Simulation summary

According to RPBE on rescaled r²SCAN geometries, P bound to the Ti vacancy in dititanium nitride (space group P4₂/mnm) (P next to 5 Ti and 1 N, host N displaced off the lattice sites) (remark: not checked against measurements; the lowest interstitial has a host atom off its site, which may take a high barrier to reach; in the undisturbed crystal it would dissolve less, bind to vacancies more strongly and perhaps move faster) has a ZPE-uncorrected E_bind(P_i–vacancy) with attraction taken as positive of 1.25 eV and a trapping energy of interstitial phosphorus at the vacancy (positive if trapping is favourable, including r2SCAN zero-point energy) of 1.27 eV.

At the r²SCAN+rVV10 on rescaled r²SCAN geometries level, P bound to the Si vacancy in tungsten disilicide (space group I4/mmm) (P next to 5 W and 9 Si) (remark: not checked against measurements) shows a ZPE-uncorrected E_bind(P_i–vacancy) with attraction taken as positive of 8.26 eV and a trapping energy of interstitial phosphorus at the vacancy (positive if trapping is favourable, including r2SCAN zero-point energy) of 8.28 eV.

At the r²SCAN+rVV10 on rescaled r²SCAN geometries level, P bound to the Si vacancy in dinickel silicide (space group Pnma) (P next to 9 Ni) (remark: not checked against measurements; the lowest interstitial has a host atom off its site, which may take a high barrier to reach; in the undisturbed crystal it would dissolve less, bind to vacancies more strongly and perhaps move faster) shows a ZPE-uncorrected E_bind(P_i–vacancy) with attraction taken as positive of 5.12 eV and a trapping energy of interstitial phosphorus at the vacancy (positive if trapping is favourable, including r2SCAN zero-point energy) of 5.14 eV.

According to r²SCAN, P bound to the W vacancy in tungsten carbide (space group P6̄m2) (P next to 3 C and 1 W) (remark: not checked against measurements; the small cell strains the interstitial, raising its energy) has a ZPE-uncorrected E_bind(P_i–vacancy) with attraction taken as positive of 6.75 eV and an interstitial P–vacancy binding energy including zero-point energy (positive = attractive) of 6.79 eV.

According to PBEsol on rescaled r²SCAN geometries, P trapped at a vacancy of Zr in ZrN (space group Fm-3m) (P next to 1 N) (remark: not checked against measurements) has a ZPE-uncorrected E_bind(P_i–vacancy) with attraction taken as positive of 3.02 eV and a trapping energy of interstitial phosphorus at the vacancy (positive if trapping is favourable, including r2SCAN zero-point energy) of 3.04 eV.